{"formula": "substitutional Cl on the Al site at the Σ5(210)[001] symmetric tilt grain boundary of CsCl-type RuAl", "case": "solute coverage of 0.84 nm⁻²", "xc": "RPBE", "remark": "not checked against measurements", "segregation energy from the same sort of site in bulk RuAl (negative if bound) (most stable site) [eV]": -1.20}